Ti5Si3 (P63/mcm), Mo migration by the interstitial mechanism
functional: optB86b-vdW on r2SCAN geometries
remark: not checked against measurements; a lower, disordered structure isn't counted
energy of the true interstitial above the lowest form, where it takes a host atom's site: 0.16 eV

cubic ZrN (Fm-3m, No. 225), diffusion of interstitial Si
functional: r2SCAN meta-GGA
remark: not checked against measurements
energy of the true interstitial above the lowest form, where it takes a host atom's site: 1.93 eV